Relaxed structures from a DFT study of these cases:
- tricarbonyl(trimethylenemethane)ruthenium adsorbed on a full inhibitor layer of HCOOH (bound by HCOOH → CHO2* + ½ H2; 6.7 per nm²) on bare Cu(111)
- the reaction Ru(tmm)(CO)3 → Ru(tmm)(CO)2* + CO* (Ru(tmm)(CO)3 = tricarbonyl(trimethylenemethane)ruthenium) at a full inhibitor layer of HCOOH (bound by HCOOH → CHO2* + ½ H2; 6.7 per nm²) on bare Cu(111)
- the reaction [CHO2]* + Ru(tmm)(CO)3 → [CHO2]Ru(tmm)(CO)2* + CO (Ru(tmm)(CO)3 = tricarbonyl(trimethylenemethane)ruthenium) at a full inhibitor layer of HCOOH (bound by HCOOH → CHO2* + ½ H2; 6.7 per nm²) on bare Cu(111)
- tricarbonyl(trimethylenemethane)ruthenium adsorbed on a full inhibitor layer of HCOOH (bound by HCOOH → CHO2* + ½ H2; 6.7 per nm²), less one molecule per cell, on bare Cu(111)
- the reaction Ru(tmm)(CO)3 → Ru(tmm)(CO)2* + CO* (Ru(tmm)(CO)3 = tricarbonyl(trimethylenemethane)ruthenium) at a full inhibitor layer of HCOOH (bound by HCOOH → CHO2* + ½ H2; 6.7 per nm²), less one molecule per cell, on bare Cu(111)
- the reaction [CHO2]* + Ru(tmm)(CO)3 → [CHO2]Ru(tmm)(CO)2* + CO (Ru(tmm)(CO)3 = tricarbonyl(trimethylenemethane)ruthenium) at a full inhibitor layer of HCOOH (bound by HCOOH → CHO2* + ½ H2; 6.7 per nm²), less one molecule per cell, on bare Cu(111)

They can include metastable forms and reference structures, such as a clean host or a free molecule. Learned potentials proposed many of the starting structures, and made any amorphous part.

A slab (C9Cu108H9O18), relaxed in r2SCAN+rVV10 with the first 54 atoms held:
144
Lattice="13.0813 0 0 -6.5407 11.3288 0 0 0 22.5" pbc="T T F"
Cu 2.907 0 6
Cu 7.267 0 6
Cu 11.628 0 6
Cu 0.727 1.259 6
Cu 5.087 1.259 6
Cu 9.448 1.259 6
Cu -1.454 2.518 6
Cu 2.907 2.518 6
Cu 7.267 2.518 6
Cu 0.727 3.776 6
Cu 5.087 3.776 6
Cu 9.448 3.776 6
Cu -1.454 5.035 6
Cu 2.907 5.035 6
Cu 7.267 5.035 6
Cu -3.634 6.294 6
Cu 0.727 6.294 6
Cu 5.087 6.294 6
Cu -1.454 7.553 6
Cu 2.907 7.553 6
Cu 7.267 7.553 6
Cu -3.634 8.811 6
Cu 0.727 8.811 6
Cu 5.087 8.811 6
Cu -5.814 10.07 6
Cu -1.453 10.07 6
Cu 2.907 10.07 6
Cu 1.454 0 8.056
Cu 5.814 0 8.056
Cu 10.174 0 8.056
Cu -0.727 1.259 8.056
Cu 3.634 1.259 8.056
Cu 7.994 1.259 8.056
Cu 1.454 2.518 8.056
Cu 5.814 2.518 8.056
Cu 10.174 2.518 8.056
Cu -0.727 3.776 8.056
Cu 3.634 3.776 8.056
Cu 7.994 3.776 8.056
Cu -2.907 5.035 8.056
Cu 1.454 5.035 8.056
Cu 5.814 5.035 8.056
Cu -0.727 6.294 8.056
Cu 3.634 6.294 8.056
Cu 7.994 6.294 8.056
Cu -2.907 7.553 8.056
Cu 1.454 7.553 8.056
Cu 5.814 7.553 8.056
Cu -5.087 8.811 8.056
Cu -0.727 8.811 8.056
Cu 3.634 8.811 8.056
Cu -2.907 10.07 8.056
Cu 1.454 10.07 8.056
Cu 5.814 10.07 8.056
Cu 2.178 1.234 10.064
Cu 6.515 1.241 10.129
Cu 10.875 1.244 10.084
Cu -0.003 2.513 10.085
Cu 4.373 2.499 10.091
Cu 8.707 2.494 10.129
Cu 6.538 3.741 10.08
Cu 2.165 3.78 10.084
Cu 10.895 3.758 10.107
Cu 4.336 5.015 10.091
Cu 8.696 5.013 10.084
Cu -2.177 6.27 10.134
Cu 6.535 6.292 10.087
Cu 4.328 7.539 10.065
Cu 8.716 7.511 10.102
Cu -2.173 8.789 10.101
Cu 6.553 8.791 10.087
Cu -0.023 10.024 10.139
Cu -4.374 10.07 10.117
Cu 4.339 10.074 10.091
Cu -2.183 11.299 10.148
Cu 2.181 11.309 10.135
Cu 6.529 11.294 10.099
Cu -0.003 5.025 10.154
Cu 2.17 6.288 10.163
Cu -0.017 7.532 10.164
Cu 2.155 8.799 10.155
Cu 2.911 2.489 12.015
Cu -3.671 8.783 12.042
Cu 5.087 8.8 12.012
Cu 0.748 1.228 12.056
Cu 11.627 2.482 12.077
Cu 5.07 3.76 12.099
Cu 9.407 3.772 12.104
Cu 7.198 5.013 12.07
Cu 9.396 6.248 12.131
Cu 5.067 6.316 12.05
Cu 0.702 11.298 12.092
Cu 5.086 11.315 12.103
Cu 5.062 1.248 12.203
Cu 9.408 1.266 12.19
Cu 7.254 2.462 12.172
Cu 0.752 3.703 12.153
Cu -1.428 4.959 12.178
Cu 2.925 4.992 12.17
Cu 0.722 6.277 12.191
Cu -1.528 7.512 12.189
Cu 2.948 7.537 12.188
Cu 7.253 7.52 12.168
Cu 0.723 8.807 12.221
Cu -1.487 10.045 12.199
Cu 7.23 10.03 12.187
Cu 2.916 10.083 12.198
Cu -3.692 11.307 12.169
O 11.909 1.209 13.786
O 6.038 4.599 13.788
O 9.237 5.046 13.856
O 2.651 0.489 14.079
O 4.639 1.547 14.124
O 1.047 3.445 14.08
O 2.998 4.575 14.102
O 0.762 6.392 14.145
O 7.313 7.599 14.147
O -2.058 7.67 14.127
O 3.611 7.715 14.087
O 6.957 9.826 14.144
O 3.485 9.963 14.113
O 9.721 1.507 14.173
O 7.225 2.732 14.154
O -1.649 4.703 14.157
O 0.797 8.641 14.192
O -1.801 9.905 14.157
C 6.594 3.725 14.542
C 10.893 1.349 14.55
C 2.028 3.989 14.645
C -2.803 4.882 14.577
C 3.667 8.842 14.645
C 3.606 1.068 14.654
C 0.799 7.501 14.722
C 7.118 8.711 14.7
C -2.021 8.796 14.692
H 11.101 1.341 15.629
H 6.493 3.893 15.622
H 3.522 1.181 15.746
H 2.049 3.928 15.744
H 10.116 4.887 15.665
H 3.912 8.843 15.72
H 0.835 7.475 15.823
H 7.081 8.707 15.801
H -2.205 8.802 15.779

A slab (C16Cu108H15O21Ru), relaxed in r2SCAN+rVV10 with the first 54 atoms held:
161
Lattice="13.0813 0 0 -6.5407 11.3288 0 0 0 27.5" pbc="T T F"
Cu 2.907 0 6
Cu 7.267 0 6
Cu 11.628 0 6
Cu 0.727 1.259 6
Cu 5.087 1.259 6
Cu 9.448 1.259 6
Cu -1.454 2.518 6
Cu 2.907 2.518 6
Cu 7.267 2.518 6
Cu 0.727 3.776 6
Cu 5.087 3.776 6
Cu 9.448 3.776 6
Cu -1.454 5.035 6
Cu 2.907 5.035 6
Cu 7.267 5.035 6
Cu -3.634 6.294 6
Cu 0.727 6.294 6
Cu 5.087 6.294 6
Cu -1.454 7.553 6
Cu 2.907 7.553 6
Cu 7.267 7.553 6
Cu -3.634 8.811 6
Cu 0.727 8.811 6
Cu 5.087 8.811 6
Cu -5.814 10.07 6
Cu -1.453 10.07 6
Cu 2.907 10.07 6
Cu 1.454 0 8.055
Cu 5.814 0 8.055
Cu 10.174 0 8.055
Cu -0.727 1.259 8.055
Cu 3.634 1.259 8.055
Cu 7.994 1.259 8.055
Cu 1.454 2.518 8.055
Cu 5.814 2.518 8.055
Cu 10.174 2.518 8.055
Cu -0.727 3.776 8.055
Cu 3.634 3.776 8.055
Cu 7.994 3.776 8.055
Cu -2.907 5.035 8.055
Cu 1.454 5.035 8.055
Cu 5.814 5.035 8.055
Cu -0.727 6.294 8.055
Cu 3.634 6.294 8.055
Cu 7.994 6.294 8.055
Cu -2.907 7.553 8.055
Cu 1.454 7.553 8.055
Cu 5.814 7.553 8.055
Cu -5.087 8.811 8.055
Cu -0.727 8.811 8.055
Cu 3.634 8.811 8.055
Cu -2.907 10.07 8.055
Cu 1.454 10.07 8.055
Cu 5.814 10.07 8.055
Cu 6.535 1.229 10.049
Cu 8.722 0 10.087
Cu 13.048 0 10.115
Cu 2.145 1.249 10.09
Cu 10.888 1.241 10.107
Cu 0.005 2.515 10.13
Cu 4.337 2.502 10.114
Cu 8.722 2.511 10.123
Cu 6.515 3.744 10.079
Cu 2.169 3.755 10.138
Cu 10.88 3.778 10.098
Cu 0.017 5.033 10.146
Cu 4.35 5 10.137
Cu 8.736 5.038 10.082
Cu 6.542 6.278 10.086
Cu 4.347 7.509 10.093
Cu -4.357 7.551 10.131
Cu 2.169 8.764 10.104
Cu 6.521 8.787 10.054
Cu -0.012 10.027 10.11
Cu -4.371 10.063 10.098
Cu 4.358 10.055 10.078
Cu -2.182 11.307 10.094
Cu -2.192 6.308 10.151
Cu 2.171 6.275 10.166
Cu -0.022 7.531 10.162
Cu -2.201 8.797 10.151
Cu 7.257 4.97 12.022
Cu 2.894 10.058 12.048
Cu 2.9 0.003 12.08
Cu 5.124 1.212 12.064
Cu 2.883 2.453 12.137
Cu 7.263 2.456 12.066
Cu 11.587 2.532 12.077
Cu -1.476 5.018 12.114
Cu 5.14 6.23 12.111
Cu 7.236 7.543 12.09
Cu 5.042 8.801 12.058
Cu -1.446 10.074 12.146
Cu 7.201 10.052 12.05
Cu 0.764 11.289 12.065
Cu 0.634 1.206 12.176
Cu 9.438 1.264 12.19
Cu 0.686 3.742 12.21
Cu 5.081 3.725 12.206
Cu 9.449 3.789 12.169
Cu 2.907 4.983 12.164
Cu 0.702 6.299 12.232
Cu 9.421 6.31 12.194
Cu -1.5 7.549 12.238
Cu 2.972 7.523 12.188
Cu 0.763 8.82 12.161
Cu -3.683 8.867 12.203
Cu 5.014 11.306 12.18
O 6.367 1.492 13.737
O 6.786 8.826 13.773
O 3.021 1.304 13.9
O 8.29 4.12 13.879
O 0.845 0.807 14.148
O 2.937 4.806 14.111
O 5.4 6.339 14.059
O 8.787 6.293 14.127
O 3.68 7.785 14.076
O 1.08 8.849 14.104
O -1.534 10.107 14.093
O 4.639 11.022 14.117
O 9.499 1.194 14.173
O 5.327 3.42 14.197
O 0.986 3.691 14.15
O 0.871 6.612 14.185
O -1.691 7.86 14.189
O -4.144 9.232 14.198
C 5.897 2.375 14.541
C 8.292 5.217 14.524
C 1.994 1.003 14.588
C 4.575 7.09 14.627
C 7.767 9.03 14.561
C 10.298 0.377 14.698
C 1.971 4.258 14.687
C 1.064 7.74 14.694
C -1.658 9.013 14.694
H 10.839 3.644 14.754
H -1.948 5.476 14.862
C -1.86 4.492 15.314
H 7.795 5.205 15.502
H 6.029 2.164 15.609
H 7.54 9.033 15.636
H 2.154 0.898 15.672
H 4.645 7.165 15.723
H 10.214 0.244 15.788
H 1.993 4.257 15.788
H 1.225 7.767 15.783
H -1.739 9.066 15.79
C -0.825 4.27 16.269
H -1.196 2.142 16.381
H -0.593 6.382 16.657
C -0.881 3.012 16.944
O 8.235 2.498 17.073
C -0.526 5.395 17.098
C 9.093 3.241 17.227
C -3.496 6.101 17.417
O -4.03 7.114 17.361
Ru -2.526 4.454 17.458
H -0.2 2.829 17.766
H 0.169 5.276 17.921
C -2.385 4.293 19.358
O -2.255 4.189 20.49

A slab (C16Cu108H15O21Ru), relaxed in r2SCAN+rVV10 with the first 54 atoms held:
161
Lattice="13.0813 0 0 -6.5407 11.3288 0 0 0 27.5" pbc="T T F"
Cu 2.907 0 6
Cu 7.267 0 6
Cu 11.628 0 6
Cu 0.727 1.259 6
Cu 5.087 1.259 6
Cu 9.448 1.259 6
Cu -1.454 2.518 6
Cu 2.907 2.518 6
Cu 7.267 2.518 6
Cu 0.727 3.776 6
Cu 5.087 3.776 6
Cu 9.448 3.776 6
Cu -1.454 5.035 6
Cu 2.907 5.035 6
Cu 7.267 5.035 6
Cu -3.634 6.294 6
Cu 0.727 6.294 6
Cu 5.087 6.294 6
Cu -1.454 7.553 6
Cu 2.907 7.553 6
Cu 7.267 7.553 6
Cu -3.634 8.811 6
Cu 0.727 8.811 6
Cu 5.087 8.811 6
Cu -5.814 10.07 6
Cu -1.453 10.07 6
Cu 2.907 10.07 6
Cu 1.454 0 8.055
Cu 5.814 0 8.055
Cu 10.174 0 8.055
Cu -0.727 1.259 8.055
Cu 3.634 1.259 8.055
Cu 7.994 1.259 8.055
Cu 1.454 2.518 8.055
Cu 5.814 2.518 8.055
Cu 10.174 2.518 8.055
Cu -0.727 3.776 8.055
Cu 3.634 3.776 8.055
Cu 7.994 3.776 8.055
Cu -2.907 5.035 8.055
Cu 1.454 5.035 8.055
Cu 5.814 5.035 8.055
Cu -0.727 6.294 8.055
Cu 3.634 6.294 8.055
Cu 7.994 6.294 8.055
Cu -2.907 7.553 8.055
Cu 1.454 7.553 8.055
Cu 5.814 7.553 8.055
Cu -5.087 8.811 8.055
Cu -0.727 8.811 8.055
Cu 3.634 8.811 8.055
Cu -2.907 10.07 8.055
Cu 1.454 10.07 8.055
Cu 5.814 10.07 8.055
Cu 2.158 11.306 10.022
Cu 2.194 1.244 10.102
Cu 6.533 1.244 10.134
Cu 10.882 1.229 10.077
Cu -0.007 2.499 10.075
Cu 4.371 2.509 10.11
Cu 8.705 2.49 10.088
Cu 2.156 3.763 10.085
Cu 6.54 3.753 10.086
Cu 10.894 3.785 10.066
Cu -0.022 5.022 10.145
Cu 4.346 5.023 10.114
Cu 8.695 5.042 10.101
Cu 2.164 6.266 10.116
Cu 6.518 6.292 10.113
Cu 4.355 7.552 10.086
Cu 2.161 8.792 10.118
Cu 6.538 8.797 10.113
Cu -0.008 10.023 10.147
Cu -4.337 10.06 10.139
Cu 4.351 10.066 10.096
Cu -2.168 11.301 10.145
Cu 6.547 11.305 10.067
Cu -2.192 6.292 10.159
Cu -0.024 7.526 10.158
Cu 8.722 7.536 10.152
Cu -2.199 8.789 10.167
Cu 11.607 0.041 12.111
Cu 9.459 1.226 12.131
Cu 0.73 1.264 12.066
Cu 2.931 2.524 12.091
Cu 11.558 2.494 12.051
Cu 0.656 3.684 12.128
Cu 9.433 3.733 12.053
Cu 5.128 3.777 12.13
Cu 2.877 4.966 12.132
Cu 7.23 5.034 12.104
Cu 5.022 6.321 12.133
Cu 2.912 7.524 12.101
Cu 7.203 7.538 12.145
Cu 5.05 8.881 12.124
Cu -5.802 10.051 12.1
Cu 2.898 10.091 12.111
Cu 0.747 11.299 12.119
Cu 2.924 0.034 12.185
Cu 5.135 1.274 12.172
Cu 7.331 2.49 12.159
Cu -1.486 4.967 12.173
Cu 0.721 6.223 12.169
Cu 9.401 6.224 12.198
Cu -1.479 7.52 12.215
Cu -3.679 8.805 12.219
Cu 0.781 8.755 12.225
Cu -1.417 10.049 12.191
C 8.711 0.02 13.56
O 13.052 0.015 13.571
O 6.109 4.518 13.838
O 2.951 3.831 13.884
O 4.045 6.882 13.901
O 2.883 0.515 14.113
O 4.932 1.45 14.116
O 7.519 2.803 14.134
O 0.789 3.27 14.085
O -1.707 4.737 14.102
O 9.359 5.736 14.125
O 1.035 6.206 14.108
O 7.164 7.532 14.104
O 4.783 8.989 14.123
O -1.372 9.938 14.143
O -1.515 7.695 14.178
O 1.302 8.439 14.151
O -4.118 8.876 14.16
C 1.901 3.571 14.56
C 6.802 3.723 14.565
C 4.413 7.891 14.584
C 3.904 0.998 14.673
C -2.715 5.212 14.675
C 1.234 7.299 14.686
C 8.053 8.194 14.692
C -1.473 8.828 14.718
O 2.122 11.323 14.715
C 12.783 0.392 14.784
O 11.688 0.85 15.097
H 0.524 0.28 15.502
H 6.761 3.888 15.647
H 1.999 3.597 15.654
H 4.381 7.775 15.677
H 3.881 1.046 15.772
H -2.73 5.154 15.771
H 1.371 7.26 15.778
H 8.025 8.185 15.792
H -1.516 8.85 15.817
H 3.626 10.103 16.77
C 9.817 2.54 16.927
O 8.915 3.263 16.917
Ru 11.244 1.354 17.193
H 6.032 10.15 17.317
C -0.53 2.688 17.384
C 3.461 10.839 17.548
O 0.271 3.498 17.577
H 2.429 11.044 17.805
C 5.83 10.931 18.045
C 4.486 11.096 18.5
H -6.438 11.181 18.715
C 10.822 0.968 19.277
H 9.814 1.212 19.588
H 11.604 1.274 19.963

A slab (C15Cu108H15O20Ru), relaxed in r2SCAN+rVV10 with the first 54 atoms held:
159
Lattice="13.0813 0 0 -6.5407 11.3288 0 0 0 27.5" pbc="T T F"
Cu 2.907 0 6
Cu 7.267 0 6
Cu 11.628 0 6
Cu 0.727 1.259 6
Cu 5.087 1.259 6
Cu 9.448 1.259 6
Cu -1.454 2.518 6
Cu 2.907 2.518 6
Cu 7.267 2.518 6
Cu 0.727 3.776 6
Cu 5.087 3.776 6
Cu 9.448 3.776 6
Cu -1.454 5.035 6
Cu 2.907 5.035 6
Cu 7.267 5.035 6
Cu -3.634 6.294 6
Cu 0.727 6.294 6
Cu 5.087 6.294 6
Cu -1.454 7.553 6
Cu 2.907 7.553 6
Cu 7.267 7.553 6
Cu -3.634 8.811 6
Cu 0.727 8.811 6
Cu 5.087 8.811 6
Cu -5.814 10.07 6
Cu -1.453 10.07 6
Cu 2.907 10.07 6
Cu 1.454 0 8.055
Cu 5.814 0 8.055
Cu 10.174 0 8.055
Cu -0.727 1.259 8.055
Cu 3.634 1.259 8.055
Cu 7.994 1.259 8.055
Cu 1.454 2.518 8.055
Cu 5.814 2.518 8.055
Cu 10.174 2.518 8.055
Cu -0.727 3.776 8.055
Cu 3.634 3.776 8.055
Cu 7.994 3.776 8.055
Cu -2.907 5.035 8.055
Cu 1.454 5.035 8.055
Cu 5.814 5.035 8.055
Cu -0.727 6.294 8.055
Cu 3.634 6.294 8.055
Cu 7.994 6.294 8.055
Cu -2.907 7.553 8.055
Cu 1.454 7.553 8.055
Cu 5.814 7.553 8.055
Cu -5.087 8.811 8.055
Cu -0.727 8.811 8.055
Cu 3.634 8.811 8.055
Cu -2.907 10.07 8.055
Cu 1.454 10.07 8.055
Cu 5.814 10.07 8.055
Cu 2.187 1.241 10.105
Cu 6.522 1.248 10.123
Cu 10.893 1.237 10.067
Cu -0.01 2.501 10.081
Cu 4.367 2.506 10.11
Cu 8.705 2.503 10.078
Cu 6.544 3.746 10.092
Cu 2.155 3.759 10.086
Cu 10.895 3.782 10.073
Cu -0.019 5.026 10.147
Cu 4.35 5.018 10.11
Cu 8.698 5.04 10.103
Cu 2.165 6.26 10.115
Cu 6.521 6.285 10.116
Cu 4.356 7.549 10.082
Cu 2.159 8.777 10.097
Cu 6.537 8.794 10.113
Cu -0.018 10.019 10.134
Cu -4.34 10.062 10.139
Cu 4.363 10.059 10.08
Cu -2.173 11.303 10.147
Cu 2.159 11.308 10.065
Cu 6.543 11.303 10.07
Cu -2.189 6.294 10.156
Cu -0.021 7.53 10.16
Cu 8.721 7.535 10.151
Cu -2.202 8.791 10.169
Cu 11.59 0.029 12.103
Cu 9.452 1.212 12.093
Cu 0.717 1.254 12.073
Cu 2.925 2.517 12.091
Cu 11.553 2.49 12.066
Cu 0.657 3.687 12.131
Cu 9.433 3.728 12.06
Cu 5.131 3.765 12.124
Cu 2.88 4.96 12.13
Cu 7.234 5.017 12.112
Cu 5.024 6.312 12.125
Cu 2.911 7.524 12.086
Cu 7.201 7.534 12.146
Cu 5.046 8.876 12.12
Cu 2.897 10.093 12.065
Cu 7.263 10.056 12.101
Cu 0.759 11.298 12.092
Cu 2.911 0.03 12.188
Cu 5.134 1.266 12.176
Cu 7.35 2.449 12.166
Cu -1.484 4.97 12.169
Cu 0.725 6.232 12.176
Cu 9.401 6.227 12.19
Cu -1.476 7.528 12.213
Cu -3.687 8.809 12.217
Cu 0.793 8.789 12.209
Cu -1.417 10.056 12.189
O 12.998 0.092 13.627
O 6.137 4.472 13.832
O 2.957 3.844 13.891
O 4.073 6.835 13.893
O 2.867 0.524 14.114
O 4.916 1.46 14.118
O 7.518 2.732 14.142
O 0.787 3.31 14.091
O -1.689 4.774 14.098
O 9.372 5.763 14.116
O 1.058 6.267 14.117
O 7.156 7.548 14.103
O 1.335 8.5 14.119
O 4.748 8.964 14.108
O -1.37 9.959 14.143
O -1.497 7.716 14.175
O -4.114 8.876 14.157
C 1.905 3.589 14.564
C 6.79 3.649 14.564
C 4.406 7.857 14.573
C 3.887 1.007 14.674
C -2.69 5.266 14.67
C 1.265 7.369 14.674
C 8.05 8.204 14.69
C -1.463 8.848 14.717
C 12.571 0.553 14.758
O 11.475 1.104 14.878
H 2.664 10.532 15.282
H 0.166 0.418 15.612
H 6.701 3.788 15.647
H 2.012 3.595 15.658
H 4.363 7.749 15.666
H 3.864 1.056 15.773
H -2.689 5.25 15.766
H 1.41 7.353 15.765
H 8.021 8.197 15.79
H -1.504 8.868 15.816
C 2.387 11.04 16.2
H 7.915 0.092 16.25
H 4.785 9.847 16.389
C 9.481 2.745 16.783
Ru 10.505 1.183 16.867
O 8.788 3.664 16.914
C 4.456 10.361 17.285
C 3.078 10.724 17.404
C 11.906 1.974 17.838
H 5.029 10.188 18.188
C 9.372 0.319 18.488
O -0.335 2.43 18.484
H 8.371 0.72 18.604
H 9.927 0.19 19.41
